GGA-PBE run on In2SiGeO7 in No. 74 finished: mean interatomic distance between silicon and its 6 nearest neighbouring atoms = 1.812 Å